Simulation summary

Task: estimate the RPBE//r2SCAN+rVV10 result for the removal of one surface atom as InF3(g) on initially bare bixbyite In2O3(111), after replacing 6.8 O per nm² by 2 F each (1.78 nm² cell) (remark: not checked against measurements; a rebuilt layer, which a real surface needn't reach; an upper bound).
Answer: energy of removal at the most favourable site found, using surface ligands where any are needed 3.05 eV

Q: What does rev-vdW-DF2//r2SCAN+rVV10 give for the removal of one surface atom as Ru(g) on initially clean Ru(0001) after adsorption of 1.3 F atoms per nm² (0.76 nm² slab cell) (remark: not checked against measurements; an upper bound)?
A: The energy of removal at the most favourable site found, using surface ligands where any are needed is 8.48 eV.

Q: What does rev-vdW-DF2//r2SCAN+rVV10 give for the removal of one surface atom as Ni(g) on initially bare Ni(111), after adsorbing 4.8 H per nm² (0.62 nm² cell) (remark: not checked against measurements; an upper bound; its electronic state is in doubt)?
A: The energy of removal at the most favourable site found, using surface ligands where any are needed is 5.93 eV.

Q: What does rev-vdW-DF2//r2SCAN+rVV10 give for the removal of one surface atom as H2O(g) on rearranged OH-terminated amorphous InGaZnO4 after adsorption of 3.4 HCl/nm² (1.16 nm² slab cell) (remark: not checked against measurements; a rebuilt layer, which a real surface needn't reach; an upper bound; one patch of a glass that a learned potential made)?
A: The energy of removal at the most favourable site found, using surface ligands where any are needed is 0.88 eV.

Q: What does RPBE//r2SCAN+rVV10 give for the removal of one surface atom as H2O(g) on rearranged OH-terminated amorphous Al2O3 after adsorption of 1.8 HCl/nm² (1.11 nm² slab cell) (remark: not checked against measurements; a rebuilt layer, which a real surface needn't reach; an upper bound; one patch of a glass that a learned potential made)?
A: The energy of removal at the most favourable site found, using surface ligands where any are needed is 0.39 eV.

Task: estimate the RPBE//r2SCAN+rVV10 result for the removal of one surface atom as GeBr(g) on Si0.5Ge0.5(100)-(2×1), with one H on each dimer atom, after replacing 4.9 H per nm² by Br (1.23 nm² slab cell) (remark: not checked against measurements; an upper bound; one random arrangement of the alloy).
Answer: energy of removal at the most favourable site found, using surface ligands where any are needed 3.68 eV

Task: estimate the RPBE//r2SCAN+rVV10 result for the removal of one surface atom as GaBr3(g) on (0001) surface of GaN, three quarters of its topmost gallium atoms capped by OH and the remainder by H2O, after exchanging 5.7 OH per square nanometer for bromine (1.05 nm² slab cell) (remark: not checked against measurements; a rebuilt layer, which a real surface needn't reach; an upper bound; the polar slab has an unscreened field; the starting surface has a lower form).
Answer: energy of removal at the most favourable site found, using surface ligands where any are needed 1.61 eV

Task: estimate the r2SCAN+rVV10 result for the removal of one surface atom as InH(g) on H-covered InP(110) at a coverage of 4.1 H atoms/nm², starting from the clean surface (1.47 nm² slab cell) (remark: not checked against measurements; an upper bound).
Answer: energy of removal at the most favourable site found, using surface ligands where any are needed 4.16 eV